First-principles data

| formula | space group | functional | remark | formation energy referenced to the I4mm phases of Rb<sub>2</sub>WClBr<sub>5</sub> and Rb<sub>2</sub>WClI<sub>5</sub> [meV atom⁻¹] |
|---|---|---|---|---|
| Rb2WClI3Br2 | Cm | optB88-vdW | doubtful: it includes the strain energy of another functional's geometry | 2.719 |
| Rb<sub>2</sub>WClI<sub>4</sub>Br | I4mm | mBEEF | doubtful: the cell and its end members may not have kept one structure | -6.648 |